Calculations on initially bare tetragonal SrTiO3(001), TiO2-ended, after replacing 9.9 O per nm² by 2 F each (1.21 nm² cell) with r2SCAN+rVV10 (remark: a rebuilt layer, which a real surface needn't reach; from a provisional projection; the slab may be too thin) yield a mean F-Ti ICOHP (added F bonded to 2 Sr and 1 Ti, with at least one of those over 0.6 Å above it) of -4.04 eV, a mean F-Ti bond order ICOBI (added F bonded to 2 Sr and 1 Ti, with at least one of those over 0.6 Å above it) of 0.52, a mean F-Sr ICOHP (added F bonded to 2 Sr and 1 Ti, with at least one of those over 0.6 Å above it) of -0.61 eV and a mean F-Sr bond order ICOBI (added F bonded to 2 Sr and 1 Ti, with at least one of those over 0.6 Å above it) of 0.06.